CuCeLaS$_{4}$ (P2$_{1}$/m) was studied in r2SCAN meta-GGA, where its saturation magnetic polarisation J$_{s}$ equals 0.064 T and its spin polarization at E$_{F}$ equals 72 %.
Rb2CdPuO6 (Fm-3m) was studied in r2SCAN meta-GGA, where its saturation magnetic polarisation J$_{s}$ equals 0.15 T and its spin polarization at E$_{F}$ equals -100 %.